Simulation summary

Within r2SCAN+rVV10, H-covered amorphous InGaZnO4 (12.0 H/nm², initially bare) (1.16 nm² supercell) (remark: a rebuilt layer, which a real surface needn't reach; from a provisional projection; one patch of a glass that a learned potential made) is found to have a mean ICOHP of the intact back bonds to Ga, Zn before the modification (lifted surface O bonded to 1 H of the added atoms) of -4.33 eV and a mean ICOHP of the intact back bonds to Ga, Zn after the modification (lifted surface O bonded to 1 H of the added atoms) of -3.50 eV.